DFT results

| Crystal | Space group | Theory | Result |
|---|---|---|---|
| RbBaZnIO6 | No. 216 | r²SCAN | electronic permittivity by r2SCAN 4.37 |
| InV5O8 | No. 12 | r²SCAN | largest atomic moment 1.54 μB; magnetisation 0.00 T; lead of parallel spins over the best other order -85 meV per magnetic atom |
| SrMg2Rh2 | No. 139 | r²SCAN | volume 21.0 Å³ per atom |
| TiO(CO3) | P212121 | r²SCAN | magnetic moment 0.00 μB per atom |